Task: estimate the vdW-DF-cx result for a free-standing 2D crystal of BiSbSe3 (remark: doubtful).
Answer: ionization energy 5.7 eV

Q: What does DFT (PBEsol) give for a sheet of AlBSb2?
A: The ionization energy is 4.9 eV.

Task: estimate the r2SCAN meta-GGA result for a free-standing 2D crystal of SnCaO2.
Answer: ionization energy 4.0 eV

Task: estimate the DFT (PBE) result for a free-standing 2D crystal of MoSe2.
Answer: ionization energy 5.3 eV

Task: estimate the r2SCAN meta-GGA result for a sheet of ZrS2 (+2% uniaxial strain along a shortest lattice vector).
Answer: ionization energy 6.8 eV

Task: estimate the DFT (PBEsol) result for a free-standing 2D crystal of WMoS4.
Answer: ionization energy 5.9 eV

Task: estimate the r2SCAN meta-GGA result for a free-standing 2D crystal of Bi5SbSeTe8 (-1% in-plane biaxial strain).
Answer: ionization energy 5.4 eV

Task: estimate the PBEsol+D3(BJ) result for a free-standing 2D crystal of SnSSe (uniaxial strain of -1.5% in the sheet plane, transverse to the shortest primitive vector) (remark: doubtful).
Answer: ionization energy 6.3 eV

Task: estimate the HSE03 result for a sheet of In3GaS4 (+0.5% biaxial strain in its plane) (remark: doubtful).
Answer: ionization energy 6.8 eV

Task: estimate the DFT (PBE) result for a free-standing 2D crystal of WZnO4.
Answer: ionization energy 7.6 eV

Task: estimate the RPBE+D3 result for a free-standing 2D crystal of BiNaCl4.
Answer: ionization energy 7.4 eV

Q: What does DFT (PBEsol) give for a sheet of Ga4Se3S (+1% biaxial strain in its plane)?
A: The ionization energy is 5.9 eV.

Q: What does MS2 give for a sheet of InSbSe3 (remark: doubtful)?
A: The ionization energy is 5.4 eV.

Q: What does r2SCAN meta-GGA give for a free-standing 2D crystal of HfSSe (remark: doubtful)?
A: The ionization energy is 6.0 eV.

Q: What does r2SCAN meta-GGA give for a free-standing 2D crystal of MoTe2?
A: The ionization energy is 5.1 eV.

Q: What does RPBE+D3 give for a free-standing 2D crystal of BiSbSeTe2 (uniaxial strain of +0.8% in the sheet plane, transverse to the shortest primitive vector) (remark: doubtful: the k-points may have missed a band edge, or a crossing of bands)?
A: The ionization energy is 5.2 eV.